Calculations on MgLiCuSiSTe3 (P1) with PBEsol yield a ΔHf of -0.53 eV/atom.

Calculations on MnNaCsCl4Br2 (#119) with PET-OMat-S (machine-learned potential) yield a ΔHf of -1.42 eV/atom.

Calculations on Hf2RuPdP2 (Ama2) with HSE06 yield a ΔHf of -0.97 eV/atom.

Calculations on MgZn4S4Se (Imm2) with PET-MAD-S 1.6 (machine-learned potential) yield a ΔHf of -1.11 eV/atom.